| crystal | symmetry | system | theory | computed band gap [eV] |
|---|---|---|---|---|
| tetragonal LuScV2O8 | I-4 | - | r2SCANh | 3.85 |
| As3PTe6 | Cm | - | LDA | 0.27 |
| tetragonal V2In | I4/mmm | -1% biaxial strain in the (001) plane | HSE06 | 0.00 |
| Ta3In | P4/mmm | -2.4% biaxial strain in the (100) plane | HSE06 | 0.00 |
| trigonal Mg2CdZn3O6 | P3m1 | - | HSEsol | 2.91 |
| monoclinic Nb4V3WAl4 | P2/m | - | r2SCAN | 0.00 |
| cubic InNiSn | F-43m | - | PBEsol | 0.00 |
| BeMn3Te4 | Cm | - | r2SCAN | 1.87 |
| CsRbPb2F6 | Pm | - | WC | 3.97 |
| Sb2InGaS6 | R3 | - | HSE06 | 1.46 |
| trigonal GaAl5PAs5 | P3m1 | -1.2% biaxial strain in the (0001) plane | optB86b-vdW | 1.28 |
| tetragonal KHI2 | I4/mcm | - | sX-LDA | 4.31 |
| orthorhombic Ag3Au3TaNbS8 | C222 | - | BLYP | 0.94 |
| tetragonal MgSc2Rh | P4mm | at 6 GPa | HISS | 0.00 |
| hexagonal TiTaAlC | P-6m2 | - | SCAN+rVV10 | 0.00 |
| HfScCu | I4mm | - | HSE06 | 0.00 |